[DD-PBE0 on HSE06 geometries] InGaZnO4 (#10), O-site S, Ga and Zn ordered in rows, charge +1, spin 1/2, on the O site with 2 Ga and 2 Zn at a mean 2.03 Å, about Cs symmetry, nucleus: S with 2 Ga at 2.25 Å and 2 Zn at 2.27 to 2.46 Å, part of the defect and with the most spin (remark: this charge is never the stable one; the isotropic part lacks core polarization): ³³S Fermi contact hyperfine coupling = 29.3 MHz, ³³S anisotropic hf interaction constant b (A_parallel = a_iso + 2b) = 63.1 MHz
[PBEsol on HSE06 geometries] diamond cubic Si (#227), substitutional S atom adjacent to Cl at an interstitial site, charge 0, spin 1/2, about Cs symmetry, nucleus: S with 2 Si at 2.18 Å, part of the defect, 3.28 Å from the atom with the most spin (remark: the isotropic part lacks core polarization): ³³S Fermi contact hyperfine coupling = 21.6 MHz, ³³S anisotropic hf interaction constant b (A_parallel = a_iso + 2b) = 1.15 MHz